First-principles data

Formula & Symmetry & Case & Functional & Result \\
\hline
CaCo2Si2 & I4/mmm & biaxial ε_∥ = +1.2%, (001) plane & PET-MAD-S 1.6 (machine-learned potential) & volume per atom 15 Å³/atom \\
La2Pd2SnAs & P-6m2 & on the lattice of La2Pd2GeAs & r²SCAN & ρ × λ parallel to the c axis 43.28 10⁻¹⁶ Ω m² \\